## Au2Ba3OSr in C2/m, #12, +0.5% [010] uniaxial strain
r²SCAN results
maximum distance from Sr to its first-shell neighbors: 2.490 angstrom
mean transverse normal strain: -0.152 %

## NbS3SeSn2Te2 in Cm, #8
MACE-MPA-0 (machine-learned potential) results
remark: doubtful: it includes the strain energy of another functional's geometry
heat of formation: -0.28 eV per atom

## Ba2NiO6Pt in R-3, #148, at the lattice parameters of Sr2PtNiO6
AM05 results
mean density of states in a window of roughly ±0.2 eV centred on EF: 0.865 states/eV per atom
spin polarization P close to the Fermi level: -13.23 %
largest local spin magnetic moment μ_spin: 0.576 μ_B

## MgHg2Te3 in Imm2
r²SCAN results
bulk modulus K: 39 GPa